First-principles data

When Ga substituting for Si (site 2 of 2) in ScSi2NbO8 (I-4) (1 in 4) is calculated with DFT (r2SCAN), the length of lattice vector a is 4.720 Å, the unit-cell edge length c is 10.44 Å, the avg. dopant–NN distance (4 neighbors) is 1.838 Å and the volume change per atom is 3.027 %.